PBEsol run on Zr-doped layered hexagonal AlN with charge-compensating cation vacancies (Zr on 18.8%, vacancies on 6.25% of cation sites), layers held flat, stress-free, one quasi-random Al36Zr9N48 cell (remark: not checked against measurements) finished: lattice constant a = 3.393 Å, lattice constant c = 4.285 Å
transition-state theory on r2SCAN+rVV10 run on amorphous Si3N4 with 4.3 NH2 and 4.3 NH per nm², reaction PhSH → SPh* + H* (by S-H scission, opening one of the surface's Si-N bonds; PhSH = benzenethiol), 1.16 nm² cell, gas at 10 Pa (remark: this method missed its lab check on sticking probabilities; a lower path may exist; its edge-sharing tetrahedra may be unusually reactive; one patch of a glass that a learned potential made; the product can fall back, so it assumes a further step that takes 1 s; the slab has a lower form; with estimated vibrations) finished: log10 of the net rate per site in s⁻¹, ignoring competing reactions (150 °C) = -7.0, log10 of the net rate per site in s⁻¹, ignoring competing reactions (250 °C) = -8.3, log10 of the net rate per site in s⁻¹, ignoring competing reactions (350 °C) = -9.3, log10 of the net rate per site in s⁻¹, ignoring competing reactions (450 °C) = -9.9
DD-PBE0 on HSE06 geometries run on ordered Hf₀.₅Zr₀.₅O₂ (Pc), Oᵢ center, polar orthorhombic phase, Hf and Zr in alternate (001) planes, charge +1, spin 1/2, about C1 symmetry, nucleus: Hf with 7 O at 2.04 to 2.22 Å, 2.14 Å from the atom with the most spin (remark: this charge is never the stable one; the isotropic part lacks core polarization) finished: isotropic ¹⁷⁷Hf hyperfine coupling a = -3.43 MHz, axial ¹⁷⁷Hf hyperfine coupling b (A∥ = a + 2b) = 0.66 MHz
r2SCAN-D4//ωB97X-D3(BJ) run on the gas-phase dissociative electron attachment e⁻ + AsH2(SiMe3) → AsH(SiMe3) + H⁻ (remark: not checked against measurements) finished: thermochemical threshold energy at 0 K = 2.37 eV
r²SCAN run on amorphous In-Zn oxide (In:Zn = 1:1), In atom (bonded to 6 O; 3.15 Å from the defect) at interstitial H (charge +1; as a hydroxyl; nearest metals In at 2.5 Å, In at 2.6 Å, In at 2.9 Å, In at 3.2 Å and Zn at 3.2 Å) (remark: such values missed their lab check, which had only other elements; a learned potential made the glass; includes a lasting rearrangement of the glass) finished: quadrupole coupling C_Q of ¹¹⁵In = 237 MHz, field-gradient asymmetry η = 0.45
PBEsol run on theta-Al2O3 (C2/m), Mg migration by the vacancy mechanism, path: the lowest for long-range travel along one line, on Al's site, paired with a vacancy of Al, charge -4 (remark: a rival form or path lies close; the pair may not be bound; not checked against measurements) finished: lowest principal value of the saddle's elastic dipole less the ground state's orientation average (positive if it expands the crystal) = 0.7 eV, middle principal value of the saddle's elastic dipole less the ground state's orientation average (positive if it expands the crystal) = 6.0 eV, highest principal value of the saddle's elastic dipole less the ground state's orientation average (positive if it expands the crystal) = 23.2 eV
transition-state theory on optB88-vdW//r2SCAN+rVV10 run on Si(100) (2×1) reconstructed surface with every dimer atom capped by one Cl, GeH4 adsorbed, 1.18 nm² cell (remark: not checked against measurements) finished: Arrhenius activation energy of molecular desorption (250 °C) = 0.08 eV, log10 of the rate constant of molecular desorption in s⁻¹ (150 °C) = 12.2, log10 of the rate constant of molecular desorption in s⁻¹ (250 °C) = 12.4, log10 of the rate constant of molecular desorption in s⁻¹ (350 °C) = 12.6, log10 of the rate constant of molecular desorption in s⁻¹ (450 °C) = 12.6
r2SCAN+rVV10 run on AbA-BcB-CbC-BcB-stacked 4-layer WS₂, sites lettered from the bottom, anions in capitals (remark: not checked against measurements) finished: share of the conduction band minimum on layer 1 from the bottom = 15 %, share of the conduction band minimum on layer 2 from the bottom = 32 %, share of the conduction band minimum on layer 3 from the bottom = 37 %, share of the conduction band minimum on layer 4 from the bottom = 15 %
DLPNO-CCSD(T)/CBS//B3LYP-D4 plus ωB97M-V/SMD solvation run on the aqueous cleavage of the Si-Ge bond of SiH2F-GeH3 (a cluster model of SiGe) by HF, 3 further explicit waters, etchant at 1 mol/L, associative path (remark: this method missed its lab check) finished: Gibbs energy of the reactant complex relative to the separated reactants (25 °C) = 31.5 kJ/mol, Gibbs energy of the first transition state relative to the separated reactants (Si-F forms and H transfer, 25 °C) = 42.4 kJ/mol, Gibbs energy of the first intermediate relative to the separated reactants (adduct, 25 °C) = 38.0 kJ/mol, Gibbs energy of the second transition state relative to the separated reactants (Si-Ge breaks, 25 °C) = 78.1 kJ/mol, Gibbs energy of the second intermediate relative to the separated reactants (with the bond broken and a new group on the center, 25 °C) = 56.1 kJ/mol, Gibbs energy of the third transition state relative to the separated reactants (2 H transfers, 25 °C) = 67.8 kJ/mol
one-shot HSE06 on r2SCAN+rVV10 orbitals and geometries run on a free-standing (0001) film of 6 cation layers cut from layered hexagonal (P63/mmc) AlN, indexed on a 3.3 × 3.3 × 4.1 Å cell, bare (remark: not checked against measurements) finished: surface energy (mean of both faces) = 0.89 J/m2, energy relative to the bulk wurtzite (P63mc) phase = 400.0 meV per cation, energy of the crystal that it was cut from relative to the bulk wurtzite (P63mc) phase = 227.3 meV per cation
r²SCAN run on tungsten-doped β-Ga₂O₃ (C2/m) at a doping level of 9.5×10²⁰ cm⁻³ (2.5% of the gallium sites), periodic array of neutral dopants, site beside 6 O, at the undoped r2SCAN lattice, no spin-orbit coupling (remark: not checked against measurements; one dopant per cell can't show mixed charge states; dopant states pin the Fermi level, so the carrier count is an estimate) finished: number of free electrons per dopant = 0.20
rev-vdW-DF2 run on BOC(CH₃)(CHC(CH₃)(O)) surface species on Ir(111) (remark: some starts fell apart, so it may be short-lived) finished: net Bader charge on the adsorbate = 0.05 e, work function change on adsorption (one adsorbate per 1.03 nm²) = -1.13 eV, highest harmonic wavenumber of the adsorbate = 3058 cm-1
PBE0-D3(BJ) on r2SCAN+rVV10 geometries run on Sc₂O₃ glass, reaction Sc-O + H2O → Sc-OH + H-O of one molecule with one Sc-O bond, at one 2.04 Å bond picked as typical, with the attacked Sc bonded to 5 O, and the leaving O to 4 Sc at angles of 88°, 89° and 134° to the bond (remark: a learned potential made the glass) finished: calculated gap of the cell at Γ (before the molecule comes) = 6.29 eV
RPBE//rev-vdW-DF2 run on CH₃NC(C)O* dissociation into CH₃NCO* and C* on Ru(101̄1) (remark: not checked against measurements) finished: reaction energy (each species adsorbed separately) = -0.56 eV
vdW-DF2 run on 1,3-dimethylimidazol-2-ylidene adsorbed on bare TiN(100), coverage 0.86 per nm², intact finished: shortest bond from adsorbate C to surface Ti = 2.40 Å
PBEsol + Landauer transport run on Co-substituted Σ5 (310)[001] STGB (Al site) of CsCl-type NiAl, 3.86 solute atoms per nm² (remark: the same calculation in r2SCAN missed its lab check on pure metals' clean boundaries; the functionals differ widely on the added resistance; what a magnetic solute adds depends strongly on the functional; may not be converged) finished: specific resistance added to the clean boundary's = 0.122 fΩ m², specific resistance = 0.678 fΩ m², mean electron reflection probability = 40.5 %, Landauer conductance per area = 0.5980 ×10¹⁵ S/m²